crystal; symmetry; case; method; remark; electron effective mass m* [m_e]; expt.
TiBaS4; C2/c; -; GLLB-SC; doubtful; 2.72; -
silicon(IV) oxide (SiO2); P21; applied [100]–[010] shear of +3%; r²SCAN+D3(BJ); -; 0.54; SiO2 (amorphous): electron mass 0.5 m_e (film, tunnelling effective mass, thermally grown thin oxide, Fowler-Nordheim tunnelling)